Compound; Symmetry; Method; Result
SbPO5; P4/nmm; r2SCAN; "density 4.852 g cm⁻³; mean nearest-neighbor separation 1.644 Å; a 6.424 Å; lattice parameter c 3.860 Å; mean interatomic distance between antimony and its 5 nearest neighbouring atoms 1.956 Å"
Mn2 Nb3 Pd1; P4/mmm, No. 123; r2SCAN; "density 9.133 g cm⁻³; mean nearest-neighbor separation 2.659 Å; a 2.971 Å; lattice parameter c 10.20 Å; average first-shell bond length around the Nb site 2.826 Å"
Ca1 Ge1 In1 Rh3; P-6m2, No. 187; r2SCAN; "density 8.006 g cm⁻³; mean nearest-neighbor separation 2.653 Å; a 5.767 Å; lattice parameter c 3.862 Å; average of the 6 shortest interatomic distances from the In site 2.605 Å"
S4 Sc1 Y1; P-1, No. 2; r2SCAN; "density 3.402 g cm⁻³; mean nearest-neighbor separation 2.450 Å; a 4.806 Å; length of lattice vector b 7.580 Å; lattice parameter c 8.253 Å; mean interatomic distance between yttrium and its 7 nearest neighbouring atoms 2.782 Å"